Relaxed structures from a DFT study of the aqueous equilibrium [Mg(H3SiO4)(H2O)5]⁺ ⇌ [Mg(H3SiO4)(OH)(H2O)4] + H⁺; ligand, in any protonation state: silicate

They can include metastable forms and fragments. Learned potentials proposed many of the starting structures.

A dissolved species (12 H, 1 Mg, 9 O and 1 Si atoms, singlet), relaxed in B3LYP-D4 in a continuum of water:
23
pbc="F F F"
Mg 0.704 0.264 0.165
O -0.466 -0.214 -1.391
Si -1.888 -0.869 -1.146
O -2.645 -1.528 -2.465
O -2.862 0.37 -0.553
O -1.859 -2.104 -0.062
O 0.236 -1.381 1.277
O -0.821 1.59 0.864
O 1.603 1.8 -0.989
O 2.285 -1.17 -0.372
O 1.911 1.039 1.744
H 2.562 1.944 -0.956
H 1.877 -1.713 0.341
H 0.17 -1.31 2.239
H 2.472 0.411 2.225
H -0.954 1.675 1.82
H -2.861 -0.925 -3.192
H -3.734 0.13 -0.204
H -1.074 -1.936 0.571
H 1.375 1.79 -1.932
H -1.689 1.309 0.492
H 2.462 1.826 1.609
H 3.195 -0.998 -0.085

A dissolved species (12 H, 1 Mg, 9 O and 1 Si atoms, singlet), relaxed in B3LYP-D4 in a continuum of water:
23
pbc="F F F"
Mg -0.233 0.674 -0.327
O -1.02 -0.86 0.654
Si -0.19 -2.211 0.889
O 0.506 -2.808 -0.425
O 0.978 -1.773 2.05
O -1.081 -3.381 1.702
O 1.489 0.681 0.96
O 0.691 2.371 -1.216
O 0.717 -0.613 -1.694
O -1.807 0.912 -1.731
O -1.277 2.071 0.878
H 1.691 -2.413 2.189
H -1.519 -4.029 1.131
H 1.45 -0.147 1.502
H 1.571 1.411 1.592
H 0.442 2.595 -2.126
H 1.66 2.415 -1.197
H 1.638 -0.435 -1.93
H 0.696 -1.563 -1.258
H -1.646 0.654 -2.652
H -2.298 1.747 -1.776
H -0.895 2.949 1.036
H -1.564 1.752 1.748

A dissolved species (10 H, 1 Mg, 8 O and 1 Si atoms, singlet), relaxed in B3LYP-D4 in a continuum of water:
20
pbc="F F F"
Mg -0.948 0.282 -0.02
O 0.746 0.726 -0.97
Si 2.124 0.389 -0.261
O 2.167 0.874 1.31
O 2.275 -1.285 -0.336
O 3.49 1.058 -0.914
O -0.449 -1.744 -0.191
O -2.862 -0.312 0.661
O -0.41 1.027 1.712
O -2.021 1.234 -1.493
H 1.21 0.96 1.641
H 2.984 -1.698 0.178
H 3.723 0.795 -1.816
H -0.786 -2.4 0.438
H 0.53 -1.852 -0.219
H -3.394 -0.932 0.136
H -2.915 -0.637 1.574
H -0.865 0.785 2.529
H -2.979 1.206 -1.636
H -1.621 1.526 -2.326

A dissolved species (12 H, 1 Mg, 9 O and 1 Si atoms, singlet), relaxed in B3LYP-D4 in a continuum of water:
23
pbc="F F F"
Mg -0.479 0.66 -0.082
O 0.079 -1.518 -0.085
Si 1.53 -1.834 0.709
O 1.225 -1.369 2.226
O 1.897 -3.431 0.723
O 2.677 -1 -0.087
O -1.1 2.692 -0.149
O -0.3 0.585 1.926
O -2.51 0.027 0.102
O 1.413 1.111 -0.63
O -0.926 0.404 -2.159
H 2.261 -0.066 -0.357
H 1.8 1.864 -0.165
H 0.076 1.383 2.322
H -2.872 0.042 1.002
H 2.431 -3.785 -0.004
H -0.153 0.409 -2.746
H 0.584 -0.514 2.212
H -0.958 3.187 -0.971
H -1.472 -0.34 -2.458
H -3.195 0.424 -0.458
H -2.004 2.909 0.128
H -0.004 -1.839 -0.997

A dissolved species (10 H, 1 Mg, 8 O and 1 Si atoms, singlet), relaxed in B3LYP-D4 in a continuum of water:
20
pbc="F F F"
Mg -0.951 0.246 -0.041
O 0.741 0.68 -0.999
Si 2.12 0.364 -0.283
O 2.158 0.878 1.279
O 2.282 -1.31 -0.328
O 3.483 1.03 -0.947
O -0.437 -1.781 -0.17
O -2.868 -0.358 0.622
O -0.423 1.017 1.682
O -2.03 1.184 -1.523
H 1.202 0.962 1.61
H 2.991 -1.71 0.196
H 3.719 0.749 -1.843
H -0.769 -2.426 0.472
H 0.543 -1.884 -0.198
H -3.407 -0.948 0.071
H -2.926 -0.723 1.519
H -0.879 0.78 2.499
H -2.952 1.476 -1.456
H -1.597 1.771 -2.163

A dissolved species (10 H, 1 Mg, 8 O and 1 Si atoms, singlet), relaxed in B3LYP-D4 in a continuum of water:
20
pbc="F F F"
Mg -0.955 0.221 -0.061
O 0.736 0.645 -1.024
Si 2.116 0.392 -0.284
O 2.131 0.991 1.249
O 2.308 -1.278 -0.243
O 3.472 1.047 -0.971
O -0.398 -1.799 -0.093
O -2.864 -0.399 0.61
O -0.459 1.081 1.629
O -2.045 1.093 -1.576
H 1.171 1.066 1.569
H 3.029 -1.642 0.291
H 3.723 0.718 -1.847
H -0.72 -2.421 0.577
H 0.585 -1.882 -0.108
H -3.41 -0.982 0.058
H -2.917 -0.769 1.505
H -0.909 0.868 2.456
H -2.971 1.372 -1.511
H -1.623 1.677 -2.225

A dissolved species with 12 outer waters (36 H, 1 Mg, 21 O and 1 Si atoms, singlet), relaxed in B3LYP-D4 in a continuum of water:
59
pbc="F F F"
Mg -0.106 0.032 0.341
O -1.091 -0.874 -1.2
Si -2.589 -1.404 -1.079
O -3.115 -2.304 -2.349
O -3.617 -0.087 -0.983
O -2.804 -2.272 0.317
O -0.996 -1.164 1.78
O -1.743 1.495 0.389
O 0.918 1.218 -1.017
O 1.568 -1.305 0.28
O 0.72 1.206 1.93
H 1.788 1.651 -0.882
H 1.524 -1.916 1.046
H -1.428 -0.647 2.473
H 1.395 0.763 2.496
H -2.001 1.652 1.327
H -2.5 -3.018 -2.653
H -4.401 -0.237 -0.418
H -2.124 -1.92 1.002
H 0.623 1.403 -1.941
H -2.528 1.119 -0.069
H 1.069 2.112 1.72
H 2.443 -0.867 0.374
O 1.083 -0.616 -4.718
H 0.996 -1.233 -3.945
H 2.036 -0.541 -4.877
O 0.631 -2.219 -2.573
H 1.368 -2.36 -1.96
H -0.041 -1.677 -2.03
O -5.308 -1.292 1.022
H -4.446 -1.767 0.965
H -5.272 -0.81 1.862
O 1.009 -2.401 2.756
H 0.126 -1.963 2.448
H 0.792 -3.252 3.161
O -1.712 1.781 3.128
H -0.77 1.62 2.887
H -1.735 2.68 3.489
O -0.722 3.975 -0.331
H -1.353 4.647 -0.032
H -1.153 3.111 -0.129
O -1.232 -4.13 -3.157
H -0.452 -3.56 -2.941
H -1.166 -4.889 -2.557
O 1.548 3.698 1.246
H 0.774 3.886 0.663
H 2.255 3.384 0.642
O 3.923 0.01 1.002
H 3.602 -0.064 1.934
H 4.787 -0.428 0.978
O 0.053 1.635 -3.555
H 0.444 0.868 -4.045
H 0.431 2.423 -3.972
O 3.363 2.314 -0.341
H 4.055 2.558 -0.973
H 3.695 1.521 0.148
O 2.555 -0.278 3.346
H 2.048 -1.13 3.299
H 2.78 -0.137 4.278
